DFT results

Task: estimate the r2SCAN+rVV10//rev-vdW-DF2 result for SiH₄* → SiH₃* + H* on Mo(110) precovered with 10.7 O/nm² (1.12 nm² of surface per periodic cell) (remark: the same calculation in rev-vdW-DF2 missed its lab check on clean surfaces' barriers; an adsorbed state may be short-lived; it may split as it lands; the layer has a lower arrangement that the search missed).
Answer: activation barrier from the adsorbed reactant 0.51 eV